Compound  System  Functional  Remark  ΔBE(Hf 4f7/2) relative to Hf bonded to 3 N and 5 C in HfCp(NMe2)3(g) [eV]
hydroxylated monoclinic HfO2(-111), with 2.3 terminal OH and 2.3 bridging OH per nm²  Hf atom (in C5H6HfO; bonded to O and 5 C, and to 3 O of the surface) of the adsorbed product of the step (O)2Hf(C5H5)(NMe2)* + H2O → (O)2Hf(C5H5)(OH)* + HNMe2 (earlier: HfCp(NMe2)3 binds at O-H and loses NMe2 as HNMe2, then the grafted group loses NMe2 as HNMe2 to another O-H), coverage 0.76 per nm²  HSE06 ΔSCF on r2SCAN+rVV10 geometries  not checked against measurements; the product may have lower forms; less sure for a transition metal in a compound  0.72